Simulation summary

crystal  system  theory  remark  root-mean-square width of the entire electron spin resonance spectrum arising from indium, gallium and hydrogen hyperfine interactions [mT]  standard deviation of the full EPR spectrum due to In, Ga and H hyperfine splittings excluding the largest-contributing nucleus [mT]  spin-density participation ratio normalised to a cell of about 170 atoms
InGaZnO$_4$ (amorphous, quench rate = 3 K/ps)  O vacancy (charge +1; the missing O was bonded to 2 In, 1 Ga and 1 Zn; nearest metals Ga at 1.6 Å, Zn at 2.0 Å, In at 2.1 Å, In at 2.5 Å and Zn at 3.3 Å)  HSE06 on r²SCAN geometries  not checked against measurements; a learned potential made the glass; this form is never the stable one in HSE06  51.0  23.1  0.065